Relaxed structures from a DFT study of Ge on Ga's site at the As core of the 90° Shockley partial in GaAs (F-43m)

They can include metastable forms and reference structures, such as a clean host or a free molecule. Learned potentials proposed many of the starting structures, and made any amorphous part.

The defect in the dipole's cell (As288Ga287Ge, charge -3), relaxed in r2SCAN:
576
Lattice="19.6274 -19.6999 0.0151 21.968 19.6999 -0.0305 0 0 16.0337" pbc="T T T"
As 20.428 -16.832 0.013
Ga 22.715 -15.997 0.011
As 15.652 -13.575 0.008
Ga 17.972 -12.737 0.008
As 10.975 -10.292 0.011
As 17.958 -10.271 0.005
As 20.32 -6.986 0.002
Ga 22.639 -6.154 -0.003
Ga 29.513 -6.175 -0.003
Ga 8.603 -6.123 0.012
As 36.249 -3.791 0.022
As 8.513 -3.663 0.014
As 22.758 -3.698 -0.001
As 29.59 -3.736 0.003
Ga 3.825 -2.867 0.013
Ga 18.19 -2.877 -0.003
Ga 25.078 -2.861 -0.007
Ga 31.88 -2.901 0.048
As 38.226 -0.455 -0.002
As 18.524 -0.431 -0.003
Ga 35.861 0.255 0.025
Ga 1.136 0.409 0.027
As 35.398 2.729 0.003
As 21.13 2.865 -0.007
As 28.089 2.859 0.001
Ga 23.462 3.701 -0.003
Ga 37.693 3.655 -0.017
Ga 16.637 3.753 -0.007
As 30.571 6.087 0.005
As 16.709 6.187 -0.006
As 23.578 6.158 -0.008
Ga 32.923 6.9 -0.011
Ga 19.004 6.992 -0.011
Ga 25.909 6.976 -0.002
As 19.028 9.435 -0.011
As 25.947 9.437 -0.009
Ga 14.435 10.229 0.002
Ga 21.325 10.263 -0.014
Ga 28.276 10.256 -0.002
As 14.412 12.658 0.024
As 21.292 12.714 -0.017
As 28.253 12.722 -0.013
Ga 16.695 13.485 -0.002
Ga 23.591 13.542 -0.018
As 23.493 15.995 -0.023
Ga 18.863 16.795 -0.011
As 32.351 -0.501 0.131
As 3.477 -0.415 0.08
Ga 7.919 0.402 0.054
Ga 30.499 3.595 0.052
Ga 13.883 0.623 0.268
Ga 11.642 0.616 1.303
As 12.244 -3.576 1.848
Ga 12.181 -6.062 1.938
As 10.964 2.939 1.892
Ga 8.704 7.033 1.938
As 16.965 -16.84 2.01
Ga 19.263 -16.001 2.015
As 19.161 -13.544 2.009
As 26.047 -13.495 1.984
Ga 14.454 -12.773 2.014
Ga 21.465 -12.719 2.006
As 14.461 -10.282 2.005
As 21.437 -10.263 2.003
As 28.314 -10.236 1.978
Ga 30.624 -9.469 1.987
Ga 9.819 -9.411 2.018
Ga 16.793 -9.448 2.011
Ga 23.739 -9.427 2.002
As 16.838 -6.976 2.016
As 23.773 -6.977 2
As 30.623 -7.045 1.988
As 9.834 -6.912 2.009
Ga 19.175 -6.16 2.009
Ga 26.08 -6.158 1.992
Ga 32.902 -6.206 2.042
As 5.04 -3.669 2.024
As 19.302 -3.7 2.016
As 26.177 -3.708 1.991
Ga 21.641 -2.864 2.006
Ga 28.484 -2.894 1.989
Ga 35.155 -2.885 2.026
Ga 14.685 -2.816 1.976
As 34.689 -0.512 2.008
As 21.918 -0.412 2.014
As 28.756 -0.449 1.962
Ga 17.492 0.406 2.028
Ga 24.256 0.429 1.998
Ga 39.322 0.406 1.984
As 31.697 2.727 2.044
As 4.239 2.875 2
As 17.708 2.864 1.997
As 24.601 2.875 2.005
Ga 34.142 3.511 1.997
Ga 20.012 3.694 2.001
Ga 26.974 3.683 2.025
Ga 6.49 3.763 1.958
Ga 13.207 3.83 1.962
As 34.095 6.034 1.99
As 20.125 6.149 1.994
As 13.267 6.249 1.99
As 27.071 6.15 2.005
Ga 29.431 6.931 2.024
Ga 15.573 6.994 1.997
Ga 22.435 6.984 1.997
As 15.584 9.426 2.002
As 22.476 9.442 1.992
As 29.461 9.423 2.001
Ga 17.878 10.24 1.997
Ga 24.79 10.273 1.994
As 17.849 12.677 1.997
As 24.77 12.733 1.99
Ga 20.129 13.523 1.99
Ga 27.087 13.57 1.994
As 20.035 15.968 1.985
Ga 22.306 16.812 1.982
As 22.011 19.268 1.992
As 32.894 -3.78 2.091
Ga 7.358 -2.791 2.061
As 15.203 -0.403 2.055
Ga 31.147 0.268 2.137
Ga 4.668 0.426 2.068
As 7.051 -0.335 2.202
As 11.753 -0.362 3.629
Ga 11.196 -2.753 3.909
Ga 35.916 0.361 3.874
Ga 9.854 3.816 3.921
As 9.846 6.248 3.935
As 20.434 -16.827 4.021
Ga 22.723 -15.995 4.021
As 15.679 -13.552 4.014
As 22.617 -13.542 4.012
Ga 17.994 -12.725 4.014
Ga 24.907 -12.712 4.003
As 10.981 -10.279 4.018
As 17.972 -10.264 4.011
As 24.87 -10.266 4.002
Ga 27.166 -9.456 3.989
Ga 13.302 -9.404 4
Ga 20.289 -9.442 4.008
As 20.331 -6.984 4.008
As 27.171 -7.025 3.996
As 13.325 -6.91 3.979
Ga 29.48 -6.287 3.989
Ga 22.646 -6.15 4.004
Ga 15.68 -6.118 4.018
Ga 8.681 -6.009 4.02
As 29.488 -3.879 3.978
As 36.271 -3.771 4.01
As 15.775 -3.65 4.029
As 22.768 -3.697 4.003
As 8.71 -3.498 4.028
Ga 3.803 -2.875 4.018
Ga 18.157 -2.857 4.019
Ga 25.088 -2.867 3.997
As 3.472 -0.419 4.023
As 25.354 -0.418 3.999
As 38.257 -0.435 3.994
Ga 1.154 0.418 4.009
Ga 14.049 0.397 4.043
Ga 20.832 0.417 4.043
Ga 27.685 0.374 3.962
As 28.144 2.819 4.018
As 35.44 2.813 3.994
As 14.276 2.873 3.951
As 21.135 2.868 4.007
As 7.572 3.006 3.989
Ga 16.573 3.682 3.994
Ga 23.466 3.706 4.006
Ga 37.743 3.684 3.982
As 16.679 6.136 3.996
As 30.596 6.065 4.037
As 23.587 6.168 3.999
Ga 32.938 6.919 3.993
Ga 12.137 7.038 3.992
Ga 18.98 6.958 3.997
Ga 25.919 6.997 4
As 19.017 9.406 3.995
As 12.133 9.463 3.994
As 25.969 9.465 3.996
Ga 14.441 10.232 4.003
Ga 21.314 10.249 3.996
Ga 28.304 10.301 3.995
As 14.425 12.659 4.011
As 21.287 12.701 3.993
As 28.314 12.786 3.991
Ga 16.705 13.494 4.001
Ga 23.583 13.533 3.992
As 23.48 15.986 3.989
Ga 18.888 16.809 3.991
Ga 31.727 -3.011 4.106
As 18.492 -0.411 4.083
Ga 30.589 3.556 4.059
Ga 8.081 0.618 4.288
As 31.254 -0.616 4.521
Ga 10.316 0.609 5.326
As 28.956 -0.577 5.81
As 34.914 -0.468 5.904
As 10.938 2.935 5.903
As 16.966 -16.833 6.029
Ga 19.268 -16.002 6.03
As 19.162 -13.542 6.023
As 26.043 -13.494 6.023
Ga 14.502 -12.72 6.015
Ga 21.467 -12.721 6.02
As 21.436 -10.264 6.016
As 14.484 -10.246 6.003
As 28.314 -10.243 5.994
Ga 30.617 -9.454 6.015
Ga 9.821 -9.406 6.02
Ga 16.814 -9.433 6.014
Ga 23.738 -9.431 6.006
As 16.856 -6.971 6.008
As 23.769 -6.982 6.009
As 30.616 -7.028 6.015
As 9.833 -6.91 6.023
Ga 32.92 -6.262 6.037
Ga 19.19 -6.156 6.012
Ga 26.077 -6.175 6.003
Ga 12.178 -6.061 6.004
As 5.016 -3.698 6.014
As 19.319 -3.701 6.009
As 26.162 -3.731 6.005
As 12.231 -3.571 6.002
Ga 28.469 -2.964 5.968
Ga 21.658 -2.866 6.01
Ga 35.118 -2.931 5.988
Ga 7.32 -2.812 6.013
As 21.972 -0.419 6.021
Ga 24.295 0.43 6.011
Ga 39.345 0.417 5.992
As 4.231 2.881 6.017
As 17.681 2.862 6.007
As 24.613 2.88 6.004
Ga 13.227 3.728 5.965
Ga 19.998 3.684 6.003
Ga 26.981 3.693 5.989
Ga 34.249 3.657 6.009
Ga 6.494 3.765 6.019
As 20.118 6.142 6.002
As 34.153 6.131 6
As 13.253 6.177 5.983
As 27.074 6.16 6
Ga 8.708 7.02 5.958
Ga 15.554 6.969 5.996
Ga 22.429 6.977 5.999
Ga 29.425 6.962 6.008
As 15.578 9.407 6.001
As 22.472 9.434 5.999
As 29.458 9.445 6.001
Ga 17.876 10.223 5.997
Ga 24.785 10.263 5.997
As 17.856 12.662 5.992
As 24.762 12.719 5.995
Ga 20.133 13.523 5.997
Ga 27.076 13.549 5.99
As 20.045 15.975 5.994
Ga 22.318 16.821 5.999
As 22.055 19.284 6.007
As 32.892 -3.84 6.067
Ga 14.64 -2.785 6.056
As 6.767 -0.399 6.094
Ga 4.488 0.417 6.062
Ga 17.306 0.417 6.078
As 31.918 2.788 6.075
As 14.916 -0.332 6.199
Ga 32.637 0.387 6.255
As 10.207 -0.386 7.633
Ga 10.822 -2.776 7.91
Ga 27.882 0.407 7.899
Ga 35.943 0.356 7.923
Ga 9.869 3.784 7.924
As 20.432 -16.828 8.041
Ga 22.718 -15.994 8.035
As 15.674 -13.547 8.028
As 22.623 -13.535 8.026
Ga 17.992 -12.722 8.03
Ga 24.903 -12.669 8.015
As 10.983 -10.267 8.03
As 17.969 -10.257 8.024
As 24.882 -10.226 8.013
Ga 13.314 -9.429 8.012
Ga 20.288 -9.436 8.021
Ga 27.186 -9.417 7.998
As 13.357 -6.952 7.988
As 20.33 -6.977 8.021
As 27.214 -6.973 8.008
Ga 29.522 -6.175 8.02
Ga 8.604 -6.121 8.03
Ga 15.705 -6.146 8.016
Ga 22.65 -6.147 8.017
As 36.26 -3.799 7.977
As 8.514 -3.662 8.033
As 15.833 -3.689 8.011
As 22.776 -3.69 8.017
As 29.58 -3.729 8.009
Ga 3.831 -2.866 8.036
Ga 18.194 -2.872 8.018
Ga 25.103 -2.853 8.007
As 18.527 -0.427 8.018
As 25.479 -0.412 7.96
As 38.261 -0.444 7.994
Ga 20.851 0.416 8.009
As 35.438 2.803 8.017
As 7.628 2.886 7.999
As 21.129 2.867 8.008
As 28.176 2.857 7.968
As 14.351 3.005 8.002
Ga 30.595 3.611 8.023
Ga 23.462 3.703 8
Ga 37.745 3.687 8.014
Ga 16.633 3.756 8.009
As 30.596 6.103 8.002
As 9.838 6.219 7.958
As 16.706 6.19 8.006
As 23.577 6.161 8.005
Ga 32.941 6.935 8.004
Ga 12.135 7.004 7.986
Ga 19.002 6.99 8.006
Ga 25.908 6.98 8
As 12.132 9.435 7.996
As 19.029 9.432 8.005
As 25.948 9.441 8.003
Ga 14.44 10.207 8.007
Ga 21.326 10.262 8.003
Ga 28.276 10.262 8.006
As 14.425 12.632 8.023
As 21.296 12.712 8.003
As 28.254 12.727 8.001
Ga 16.706 13.467 7.987
Ga 23.595 13.542 8.003
As 23.501 15.995 8.002
Ga 18.876 16.794 7.992
Ga 31.906 -3.014 8.131
As 3.49 -0.413 8.112
Ga 1.157 0.416 8.07
Ga 7.919 0.403 8.075
Ga 13.88 0.623 8.287
As 32.446 -0.627 8.514
Ga 11.64 0.616 9.321
As 34.721 -0.619 9.786
As 12.244 -3.574 9.867
As 10.963 2.938 9.91
As 16.966 -16.838 10.046
Ga 19.267 -15.999 10.045
As 19.16 -13.543 10.034
As 26.046 -13.494 10.004
Ga 14.455 -12.772 10.033
Ga 21.466 -12.716 10.029
As 14.462 -10.281 10.025
As 21.441 -10.259 10.024
As 28.308 -10.236 10.001
Ga 30.614 -9.468 10.014
Ga 9.821 -9.407 10.039
Ga 16.794 -9.447 10.03
Ga 23.744 -9.421 10.022
As 16.841 -6.975 10.034
As 23.783 -6.97 10.019
As 30.611 -7.041 10.023
As 9.834 -6.909 10.03
Ga 19.179 -6.158 10.027
Ga 12.182 -6.06 9.959
Ga 26.093 -6.146 10.012
As 5.042 -3.671 10.046
As 19.311 -3.697 10.033
As 26.2 -3.694 10.012
Ga 35.133 -3.031 9.988
Ga 21.653 -2.859 10.02
Ga 28.517 -2.894 10.023
Ga 14.685 -2.814 9.994
As 21.964 -0.411 10.014
As 28.805 -0.445 9.974
Ga 17.491 0.409 10.044
Ga 24.326 0.423 9.975
Ga 39.288 0.407 10.022
As 4.241 2.875 10.022
As 17.707 2.868 10.013
As 24.615 2.875 9.994
Ga 34.123 3.521 10.017
Ga 20.011 3.697 10.015
Ga 26.983 3.679 9.979
Ga 6.491 3.764 9.979
Ga 13.206 3.829 9.98
As 34.093 6.04 10.005
As 27.076 6.149 9.996
As 13.267 6.247 10.009
As 20.124 6.152 10.011
Ga 29.428 6.949 10.01
Ga 8.702 7.032 9.959
Ga 15.574 6.99 10.013
Ga 22.435 6.985 10.01
As 15.585 9.42 10.017
As 22.476 9.441 10.01
As 29.46 9.436 10.007
Ga 17.877 10.239 10.008
Ga 24.79 10.271 10.009
As 17.846 12.678 10.005
As 24.771 12.73 10.01
Ga 20.127 13.52 10.004
Ga 27.088 13.567 10.012
As 20.03 15.968 9.998
Ga 22.302 16.813 10
As 21.987 19.269 10.015
Ga 32.921 -6.318 10.066
As 32.902 -3.917 10.13
Ga 7.359 -2.792 10.082
As 15.203 -0.402 10.073
Ga 4.674 0.427 10.097
As 31.668 2.776 10.066
As 7.055 -0.335 10.225
Ga 31.095 0.355 10.265
As 11.753 -0.362 11.647
Ga 11.196 -2.753 11.928
Ga 9.855 3.814 11.94
As 20.438 -16.829 12.044
Ga 22.727 -15.991 12.042
As 15.647 -13.589 12.035
As 22.621 -13.536 12.032
Ga 17.97 -12.746 12.036
Ga 24.912 -12.7 12.023
As 10.978 -10.292 12.038
As 17.961 -10.28 12.029
As 24.883 -10.248 12.022
Ga 13.297 -9.414 12.022
Ga 20.282 -9.449 12.028
Ga 27.18 -9.423 12.011
As 20.331 -6.989 12.025
As 27.202 -6.981 12.018
As 13.323 -6.917 11.998
Ga 29.509 -6.194 12.027
Ga 15.677 -6.123 12.036
Ga 22.649 -6.148 12.022
Ga 8.681 -6.011 12.04
As 29.572 -3.756 12.029
As 36.256 -3.785 12.024
As 15.776 -3.653 12.045
As 22.779 -3.693 12.019
As 8.71 -3.5 12.047
Ga 3.797 -2.878 12.037
Ga 18.158 -2.857 12.032
Ga 25.104 -2.859 12.017
As 38.114 -0.457 11.964
As 3.459 -0.422 12.041
As 25.386 -0.408 12.006
Ga 35.687 0.277 12.032
Ga 1.134 0.413 12.031
Ga 20.848 0.415 12.039
Ga 27.713 0.437 11.967
As 35.368 2.746 12.007
As 14.279 2.873 11.968
As 21.142 2.867 12.014
As 28.096 2.871 12.011
As 7.574 3.004 12.007
Ga 30.496 3.636 12.048
Ga 37.694 3.64 12.011
Ga 16.575 3.685 12.012
Ga 23.475 3.702 12.006
As 16.679 6.139 12.017
As 30.569 6.114 12.037
As 9.845 6.245 11.953
As 23.591 6.163 12.009
Ga 32.928 6.902 12.019
Ga 12.136 7.034 12.01
Ga 18.98 6.964 12.015
Ga 25.923 6.987 12.005
As 19.013 9.414 12.014
As 12.132 9.457 12.012
As 25.971 9.457 12.008
Ga 14.447 10.204 12.03
Ga 21.312 10.249 12.013
Ga 28.304 10.296 12.011
As 21.28 12.702 12.012
As 28.314 12.782 12.009
Ga 16.7 13.483 12.011
Ga 23.579 13.531 12.01
As 23.472 15.984 12.007
Ga 18.867 16.801 11.997
Ga 31.85 -2.921 12.114
As 18.503 -0.411 12.09
Ga 14.05 0.397 12.06
As 14.433 12.62 12.052
As 32.283 -0.521 12.158
Ga 8.085 0.617 12.308
Ga 10.318 0.609 13.345
As 10.941 2.934 13.92
As 16.941 -16.855 14.043
Ga 19.248 -16.015 14.043
As 19.152 -13.554 14.04
As 26.044 -13.493 14.039
Ga 14.437 -12.796 14.036
Ga 21.459 -12.724 14.036
As 14.454 -10.301 14.02
As 21.436 -10.264 14.032
As 28.313 -10.241 14.01
Ga 16.787 -9.464 14.03
Ga 9.819 -9.414 14.04
Ga 23.74 -9.423 14.022
Ga 30.613 -9.45 14.027
As 16.843 -6.994 14.023
As 23.778 -6.97 14.026
As 30.615 -7.025 14.032
As 9.832 -6.916 14.041
Ga 19.178 -6.169 14.026
Ga 12.177 -6.065 14.021
Ga 26.088 -6.144 14.022
As 5.014 -3.702 14.03
As 19.312 -3.711 14.021
As 26.192 -3.691 14.028
As 12.232 -3.574 14.019
Ga 21.651 -2.872 14.021
Ga 28.513 -2.896 14.033
Ga 35.162 -2.93 14.043
Ga 7.317 -2.813 14.029
As 21.964 -0.423 14.026
As 28.754 -0.425 14.002
Ga 24.282 0.433 14.011
Ga 39.244 0.382 13.992
As 4.235 2.879 14.033
As 17.687 2.862 14.022
As 24.596 2.88 14.021
Ga 34.117 3.456 14.041
Ga 13.23 3.726 13.982
Ga 20.006 3.683 14.016
Ga 26.952 3.701 14.024
Ga 6.496 3.765 14.035
As 34.075 5.997 14.02
As 20.121 6.142 14.018
As 13.256 6.175 13.999
As 27.064 6.164 14.021
Ga 8.707 7.021 13.973
Ga 15.556 6.969 14.022
Ga 22.434 6.973 14.015
Ga 29.414 6.964 14.038
As 15.578 9.406 14.035
As 22.472 9.43 14.015
As 29.453 9.445 14.024
Ga 17.871 10.235 14.019
Ga 24.787 10.255 14.013
As 17.84 12.676 14.021
As 24.76 12.713 14.01
Ga 20.121 13.527 14.014
Ga 27.074 13.543 14.007
As 20.022 15.977 14.01
Ga 22.297 16.821 14.01
As 21.991 19.279 14.004
Ga 32.914 -6.255 14.059
As 32.922 -3.852 14.088
Ga 14.64 -2.786 14.071
As 34.724 -0.56 14.077
As 6.766 -0.401 14.108
Ge 31.149 0.22 14.145
Ga 4.487 0.415 14.073
Ga 17.313 0.416 14.088
As 31.623 2.714 14.061
As 14.92 -0.334 14.213
As 10.208 -0.387 15.649
Ga 10.822 -2.777 15.926
Ga 9.87 3.785 15.939
As 22.621 -13.538 16.039
Ga 24.901 -12.671 16.03
As 24.88 -10.228 16.028
Ga 13.303 -9.446 16.025
Ga 20.278 -9.445 16.035
Ga 27.183 -9.417 16.013
As 13.352 -6.964 16.002
As 27.207 -6.975 16.023
Ga 15.699 -6.155 16.03
As 15.83 -3.695 16.025
As 25.353 -0.41 16.023
Ga 20.846 0.415 16.02
Ga 27.683 0.423 16.017
As 7.63 2.885 16.014
As 14.355 3.005 16.019
As 9.84 6.22 15.972
Ga 12.137 7.003 15.999
As 12.135 9.433 16.004
